Crystal; Space group; System; Functional; Cleavage energy [J/m2]
2H-SSeW; -; two-dimensional (2D) nanosheet, 2 ML; r2SCAN+D3(BJ); 0.5
BrPZn₂; R3m; two-dimensional (2D) nanosheet, 1-layer slab; BLYP+D3; 0.5
α-platinum dioxide; P-3m1; two-dimensional (2D) nanosheet, 4 ML; PBE+D3(BJ); 0.5
SnO; Pnma; sheet, 3 layers; rVV10; 0.4
2H beta-gallium selenide; -; two-dimensional (2D) nanosheet, 3 ML; DFT-LDA; 0.1
rhombohedral graphite (carbon); -; two-dimensional (2D) nanosheet, 1-layer slab; r2SCAN+rVV10; 0.4
In₂SSe; R3m; two-dimensional (2D) nanosheet, 3 ML; PBE+D3(BJ); 0.3
Hf₂S₆Zr; R-3; two-dimensional (2D) nanosheet, 2 ML; CHGNet 0.3.0+D3(BJ) (machine-learned potential); 0.4
S₃SeSn₂; Cm; two-dimensional (2D) nanosheet, 1-layer slab; PET-MAD-S 1.6+D3(BJ) (machine-learned potential); 0.3
GeS₂Se₂Sn; Pm; two-dimensional (2D) nanosheet, 1-layer slab; PBE+D3(BJ); 0.4
AuBr; P42/ncm; sheet, 2 layers; r2SCAN+D3(BJ); 0.3
PtSe₃TeTi; Cm; two-dimensional (2D) nanosheet, 2 ML; PBE+D3(BJ); 0.5
LiO₂Sb; P4mm; two-dimensional (2D) nanosheet, 2 ML; DFT-LDA; 0.4
HfNBr; Pmmn; sheet, 2 layers; CHGNet 0.3.0+D3(BJ) (machine-learned potential); 0.2
Cl₂ScY; P2/m; two-dimensional (2D) nanosheet, 2 ML; PBE+D3(BJ); 0.3
SSeSn; P3m1; two-dimensional (2D) nanosheet, 3 ML; DFT-LDA; 0.2
boron nitride; Fmm2; two-dimensional (2D) nanosheet, 3 ML; rev-vdW-DF2; 0.4
rhombohedral bismuth telluride; -; two-dimensional (2D) nanosheet, 1-layer slab; r2SCAN+D4; 0.3
Al₂SSe; P6₃mc; two-dimensional (2D) nanosheet, 3 ML; PBE+D3(BJ); 0.3
CuSnO2; P4mm; sheet, 2 layers; PBE+D3(BJ); 0.4
Ga₂SSe; R3m; two-dimensional (2D) nanosheet, 1-layer slab; MACE-MPA-0+D3(BJ) (machine-learned potential); 0.3
rhombohedral Bi2Se3; R-3m; sheet, 2 layers; DFT-LDA; 0.3
BrCl₃Ni₂; C2/m; two-dimensional (2D) nanosheet, 1-layer slab; rev-vdW-DF2; 0.2
AgI₄In; P2/m; two-dimensional (2D) nanosheet, 2 ML; PET-OMAD-S+D3(BJ) (machine-learned potential); 0.4